Crystal  Method  Remark  Work of separation [J/m²]
Cmcm TaB(001)/P63/mmc MoTe2(0001) stack  r²SCAN+rVV10  this method failed a lab check: work of separation  1.23